DFT-r2SCAN predicts that the lanthanum platinum aluminum oxide LaPtAlO₆ (space group P312) has a shear modulus of 52.6 GPa, a Young's modulus of 141 GPa, a Poisson ratio of 0.34, a density of 6.50 g/cm³, a hydrostatic bulk modulus of 146 GPa and a universal anisotropy index of 0.97.